Simulation summary

alpha-quartz SiO2 (P3221), interstitial O, charge -2, C1 symmetry | RPBE at r2SCAN's lattice | d_min(O–Si) at the defect (72-atom host supercell, 1 k-point): 1.674 Å
Si(100)-(2×1):H,OH with one of each on every dimer and all OH along the same edge of the row, surface O atom (bonded to Si, and to Mo of the adsorbate; level with the adsorbate-free surface's top heavy atom; one of 2 alike) beside the adsorbed product of the step O-H* + O-MoO2Cl* → (O)2MoO2* + HCl (earlier: MoO2Cl2 binds at O-H and loses Cl as HCl), coverage 0.85 per nm² | r2SCAN+rVV10 (remark: the product may have lower forms) | bond length d(O-Si): 1.68 Å | O–Mo bond length to the adsorbate: 1.88 Å
β-Si3N4, O dopant on a N site next to a Si-on-N antisite, charge -1, C1 symmetry | DFT-r2SCAN | minimum O-Si bond distance at the defect site: 1.596 Å | total spin moment m_spin: 1 μ_B